Computed values

| Crystal | Space group | System | Functional | Result | observed |
|---|---|---|---|---|---|
| 4H-zinc sulphide | - | - | RPBE | calculated widest DOS gap near the Fermi level E$_F$ 2.785 eV; calculated energy separation between the highest filled and lowest empty states 2.785 eV | band gap 3.85 eV (4H) |
| Cr$_2$TaNbO$_8$ | No. 21 | - | PBE | ΔE$_f$ -2.41 eV/atom | - |
| Sc$_2$InAl$_2$N$_5$ | No. 12 | - | PBEsol | K$_0$ 210 GPa | - |
| PtSeTe(11$\bar{2}$0) | No. 156 | slab thickness = 3.9 Å | r2SCAN | ionisation energy 4.87 eV | - |